Simulation summary

We ran DFT (r2SCAN) on Sc₃Ru₃Ge₂As (P-62m, no. 189) and found that its average imaginary part of the interband relative permittivity (800–2500 nm) is 13. We ran DFT (r2SCAN) on SrGa₃Sn (Imm2, no. 44) and found that its average imaginary part of the interband relative permittivity (800–2500 nm) is 21.